Calculated properties

AlVO4 (C2/m)
functional: r2SCAN+rVV10
theoretical density: 3.73 g cm⁻³
energy relative to competing phases: -28 meV/atom
energy of cohesion: 6.24 eV per atom

BaCaAs2O7 (P21/c)
functional: r2SCAN+rVV10
theoretical density: 4.11 g cm⁻³
energy relative to competing phases: 32 meV/atom
energy of cohesion: 5.08 eV per atom

KNa2Nb2O2(PO4)3 (C2/c)
functional: r2SCAN
theoretical density: 3.45 g cm⁻³
energy relative to competing phases: 5 meV/atom
energy of cohesion: 5.59 eV per atom

CsCl-type LaCd
functional: PBEsol
theoretical density: 7.24 g cm⁻³
D(E_F): 1.34 per eV per atom

lithium magnesium silicide Li2Mg6Si3 (Immm)
functional: r2SCAN
theoretical density: 1.99 g cm⁻³
energy relative to competing phases: 130 meV/atom
energy of cohesion: 2.58 eV per atom
D(E_F): 0.36 per eV per atom

P2-type NaCoO2
functional: r2SCAN+U
theoretical density: 5.06 g cm⁻³
energy relative to competing phases: 13 meV/atom

lanthanum nickel arsenide LaNiAs (P63/mmc)
functional: r2SCAN
theoretical density: 7.33 g cm⁻³
energy relative to competing phases: 55 meV/atom
energy of cohesion: 4.99 eV per atom
D(E_F): 0.37 per eV per atom

Bi(HF2)F4 (P-1)
functional: r2SCAN+rVV10
theoretical density: 5.41 g cm⁻³
energy of cohesion: 3.17 eV per atom

SrCo2PtO6 (Cmmm)
functional: r2SCAN
theoretical density: 7.78 g cm⁻³
energy of cohesion: 4.81 eV per atom
D(E_F): 0.335 per eV per atom

Pb4SBr6 (Cm)
functional: r2SCAN+rVV10
theoretical density: 6.63 g cm⁻³
energy relative to competing phases: 23 meV/atom
energy of cohesion: 3.18 eV per atom

Ba3Ga3Ge2TaO14 (P321)
functional: r2SCAN
theoretical density: 5.75 g cm⁻³
energy relative to competing phases: -22 meV/atom
energy of cohesion: 5.64 eV per atom

cesium scandium sulfide CsScS2 (P63/mmc)
functional: r2SCAN+rVV10
theoretical density: 3.95 g cm⁻³
energy relative to competing phases: -33 meV/atom
energy of cohesion: 4.80 eV per atom

LuAuSn (F-43m)
functional: r2SCAN
theoretical density: 11.28 g cm⁻³
energy relative to competing phases: -163 meV/atom
energy of cohesion: 4.52 eV per atom
D(E_F): 0.03 per eV per atom

calcium hydride CaH2 (Fm-3m)
functional: r2SCAN
theoretical density: 1.76 g cm⁻³
energy relative to competing phases: 27 meV/atom
energy of cohesion: 2.90 eV per atom
experiment: CaH2 (Pnma): cohesive energy 2.75 eV per atom; CaH2 (orthorhombic, Pnma): density 1.9 g/cm³ (calculated from unit cell)

lithium uranium oxide Li4UO5 (I4/m)
functional: r2SCAN
theoretical density: 5.78 g cm⁻³
energy relative to competing phases: -21 meV/atom
energy of cohesion: 5.31 eV per atom

Y2O2Te (I4/mmm)
functional: r2SCAN+rVV10
theoretical density: 5.91 g cm⁻³
energy relative to competing phases: -128 meV/atom
energy of cohesion: 6.68 eV per atom

zirconium chloride ZrCl4 (P21/c)
functional: r2SCAN+rVV10
theoretical density: 2.96 g cm⁻³
energy relative to competing phases: 75 meV/atom
energy of cohesion: 4.33 eV per atom
experiment: ZrCl4 (P2/c): cohesive energy 4.28 eV per atom (heats of formation); ZrCl4 (monoclinic, P2/c): density 2.8 g/cm³

rubidium gold hydride RbAuH2 (I4/mcm)
functional: r2SCAN+rVV10
theoretical density: 6.33 g cm⁻³
energy relative to competing phases: -123 meV/atom

Y-Nb-Tc-Ru compound YNb4TcRu4 (R-3m)
functional: r2SCAN
theoretical density: 9.68 g cm⁻³
energy relative to competing phases: 60 meV/atom
energy of cohesion: 6.41 eV per atom
D(E_F): 0.71 per eV per atom

Li-Cu compound LiCu (Pm-3m)
functional: r2SCAN
theoretical density: 4.72 g cm⁻³
energy of cohesion: 2.64 eV per atom
D(E_F): 0.293 per eV per atom

GaBr2O4(ClO2) (P21)
functional: r2SCAN
theoretical density: 3.41 g cm⁻³
energy relative to competing phases: 329 meV/atom
energy of cohesion: 2.61 eV per atom

rock-salt YSe (Fm-3m)
functional: r2SCAN
theoretical density: 5.84 g cm⁻³
energy relative to competing phases: -27 meV/atom
energy of cohesion: 5.33 eV per atom
D(E_F): 0.50 per eV per atom

Y-Mg-Cd compound YMgCd2 (Fm-3m)
functional: PBEsol
theoretical density: 6.29 g cm⁻³
D(E_F): 0.35 per eV per atom

lutetium ruthenium telluride Lu4RuTe2 (I4/mcm)
functional: r2SCAN+rVV10
theoretical density: 9.23 g cm⁻³
energy of cohesion: 5.26 eV per atom
D(E_F): 0.384 per eV per atom